We ran revTPSS on HfZrTi2NbN5 (Imm2) (remark: doubtful: it includes the strain energy of another functional's geometry) and found that its energy of mixing from HfTi3NbN5 and HfZr3NbN5 in the Imm2 structure is 17.21 meV/atom.